Simulation summary

* CdVO3 [P4mm]: DFT (PBEsol) elastic stiffness coefficient c33 59.76 GPa, elastic stiffness coefficient c44 3.58 GPa, largest atomic spin magnetic moment 0.340 Bohr magnetons, ν_VRH 0.394
* Ta4C3Si [P63/mmc]: r2SCAN meta-GGA elastic stiffness coefficient c33 421.5 GPa, elastic stiffness coefficient c44 234.2 GPa, ν_VRH 0.271, longitudinal wave speed cL in a polycrystal 6.056 km s⁻¹, vt (polycrystal) 3.396 km s⁻¹, Debye characteristic temperature from elastic data 486.3 K
* wurtzite cadmium sulfide: DFT-LDA elastic stiffness coefficient c33 101.7 GPa, elastic stiffness coefficient c44 15.47 GPa, ν_VRH 0.372, longitudinal wave speed cL in a polycrystal 4.238 km s⁻¹, vt (polycrystal) 1.914 km s⁻¹, Debye characteristic temperature from elastic data 221.4 K [experimental value: C33 = 94.4 GPa (greenockite, single crystal, 298 K), C44 = 15 GPa (hexagonal, class 6mm), Poisson's ratio = 0.38, longitudinal speed of sound = 4500 m/s (hexagonal, point group 6mm, single crystal, extensional mode), transverse speed of sound = 1800 m/s (hexagonal, point group 6mm, single crystal, shear mode), Debye temperature = 219.32 K (wurtzite, from elastic constants)]
* wurtzite zinc telluride: DFT (PBEsol) elastic stiffness coefficient c33 101.1 GPa, elastic stiffness coefficient c44 19.68 GPa, ν_VRH 0.295, longitudinal wave speed cL in a polycrystal 3.784 km s⁻¹, vt (polycrystal) 2.040 km s⁻¹, Debye characteristic temperature from elastic data 223.8 K [experimental value: ZnTe (F-43m): Poisson's ratio = 0.31, longitudinal speed of sound = 3.8 km/s (298 K), Debye temperature = 223 K]
* La2GeI2 [R-3m]: rev-vdW-DF2 elastic stiffness coefficient c33 29.63 GPa, elastic stiffness coefficient c44 8.70 GPa, ν_VRH 0.267
* Li2TaSbO6 [R3]: vdW-DF-cx elastic stiffness coefficient c33 263.6 GPa, elastic stiffness coefficient c44 114.8 GPa, ν_VRH 0.205, longitudinal wave speed cL in a polycrystal 6.412 km s⁻¹, vt (polycrystal) 3.905 km s⁻¹, Debye characteristic temperature from elastic data 582.5 K
* GaAlN2 [R3m], with the lattice vectors of InAlN2: DFT (PBE) elastic stiffness coefficient c33 214.4 GPa, elastic stiffness coefficient c44 79.66 GPa, ν_VRH 0.091, longitudinal wave speed cL in a polycrystal 7.187 km s⁻¹, vt (polycrystal) 4.820 km s⁻¹, Debye characteristic temperature from elastic data 662.5 K
* Ba3Si [P63/mcm]: PBE+D3(BJ) elastic stiffness coefficient c33 12.22 GPa, elastic stiffness coefficient c44 3.35 GPa
* CdZn3SeTe3 [P3m1]: DFT (PBEsol) elastic stiffness coefficient c33 96.94 GPa, elastic stiffness coefficient c44 17.06 GPa, ν_VRH 0.318, longitudinal wave speed cL in a polycrystal 3.653 km s⁻¹, vt (polycrystal) 1.889 km s⁻¹, Debye characteristic temperature from elastic data 207.4 K
* HgZnS2 [P3m1]: DFT (PBEsol) elastic stiffness coefficient c33 126.2 GPa, elastic stiffness coefficient c44 19.93 GPa, ν_VRH 0.349, longitudinal wave speed cL in a polycrystal 3.947 km s⁻¹, vt (polycrystal) 1.901 km s⁻¹, Debye characteristic temperature from elastic data 226.7 K
* TiWCoAl5 [P4/mmm]: DFT (PBE) elastic stiffness coefficient c33 233.4 GPa, elastic stiffness coefficient c44 93.39 GPa, ν_VRH 0.288
* NbWS2Se2 [P3m1]: PBE+D3(BJ) elastic stiffness coefficient c33 72.05 GPa, elastic stiffness coefficient c44 15.69 GPa, orientationally averaged unscreened plasma frequency 2.145 eV, free-carrier plasma energy in the ab plane 2.548 eV, Drude plasma frequency for light polarized along c 0.905 eV, directionally averaged resistivity–mean free path product 29.13 10⁻¹⁶ Ω m²
* TaN [P63/mmc]: r2SCAN meta-GGA elastic stiffness coefficient c33 688.8 GPa, elastic stiffness coefficient c44 232.0 GPa, ν_VRH 0.231, longitudinal wave speed cL in a polycrystal 6.635 km s⁻¹, vt (polycrystal) 3.923 km s⁻¹, Debye characteristic temperature from elastic data 589.0 K
* TiMo3S8 [P-6m2]: GFN1-xTB (tight binding) (remark: doubtful: it relaxed to a cell whose proportions differ from the given one's by over 8%) elastic stiffness coefficient c33 80.39 GPa, elastic stiffness coefficient c44 4.85 GPa, ν_VRH 0.328
* lithium aluminum disulfide (LiAlS2) [P3m1]: DFT (PBEsol) elastic stiffness coefficient c33 58.68 GPa, elastic stiffness coefficient c44 11.59 GPa, ν_VRH 0.324, longitudinal wave speed cL in a polycrystal 5.678 km s⁻¹, vt (polycrystal) 2.899 km s⁻¹, Debye characteristic temperature from elastic data 358.0 K
* cadmium metaarsenate (CdAs2O6) [P-31m]: DFT (PBE) elastic stiffness coefficient c33 152.1 GPa, elastic stiffness coefficient c44 35.99 GPa, ν_VRH 0.302, longitudinal wave speed cL in a polycrystal 6.039 km s⁻¹, vt (polycrystal) 3.214 km s⁻¹, Debye characteristic temperature from elastic data 471.6 K